First-principles data

crystal	symmetry	system	functional	remark	result
4H-SiC	P63mc	Sb migration by the vacancy mechanism, path: the lowest for long-range travel, on Si's site, paired with a vacancy of Si, charge -2	r2SCAN	a rival form or path lies close; the supercell may bias an open shell's anisotropy; not checked against measurements	slope of the migration barrier with tensile biaxial strain in the (001) plane 67 meV/%; slope of the migration barrier with tensile strain under uniaxial stress along [100] (minimum over orientations) -51 meV/%; slope of the migration barrier with tensile strain under uniaxial stress along [100] (maximum over orientations) 182 meV/%
w-AlN	-	Wᵢ diffusion, path: the lowest for long-range travel within one plane, charge +2	r2SCAN	the supercell may bias an open shell's anisotropy; not checked against measurements	slope of the migration barrier with tensile biaxial strain in the (001) plane -98 meV/%; slope of the migration barrier with tensile strain under uniaxial stress along [100] (minimum over orientations) -98 meV/%; slope of the migration barrier with tensile strain under uniaxial stress along [100] (maximum over orientations) 61 meV/%
monoclinic HfO₂	No. 14	Cuᵢ diffusion, path: the lowest for long-range travel, charge +2	r2SCAN	a rival form or path lies close; the supercell may bias an open shell's anisotropy; not checked against measurements	slope of the migration barrier with tensile biaxial strain in the (001) plane -18 meV/%; slope of the migration barrier with tensile strain under uniaxial stress along [100] 40 meV/%
HfZrO4	Pc	Cu migration by the interstitial mechanism, an ordered alloy, path: the lowest for long-range travel along one line, charge +2	r2SCAN	a rival form or path lies close; the supercell may bias an open shell's anisotropy; not checked against measurements	slope of the migration barrier with tensile biaxial strain in the (001) plane -44 meV/%; slope of the migration barrier with tensile strain under uniaxial stress along [100] -22 meV/%